First-principles data

monoclinic Sc$_{3}$InN$_{4}$ (C2/m, No. 12) by GLLB-SC => electron effective mass 0.50 electron masses